At the harmonic transition-state theory on RPBE//rev-vdW-DF2 level, N2H4* → 2 NH2* on F-precovered Mo(110) (7.1 F/nm²) (periodic surface cell of 1.12 square nanometres) (remark: the layer rearranges into a higher form than its reference, and a lower one may exist; any barrier to entering the layer is left out) shows a log10 of the reaction probability per collision from the gas (300 °C, if the layer doesn't block it) of -1.1.